Calculated properties

Compound	Space group	Functional	Result
Zr₃Tl₂N₂	P3̄m1	DFT (r2SCAN)	density 9.67 g/cm³; cohesive energy 5.51 eV/atom; states at Fermi level 0.516 per eV per atom
K₂PbHgS₄	I4̄2m	r2SCAN+rVV10	density 5.00 g/cm³; energy above competing phases 76 meV/atom; cohesive energy 3.00 eV/atom